Task: estimate the r2SCAN+rVV10 result for K2ScSbTe2S2 in P2/m (remark: doubtful: it includes the strain energy of another functional's geometry).
Answer: heat of formation -1.16 eV/atom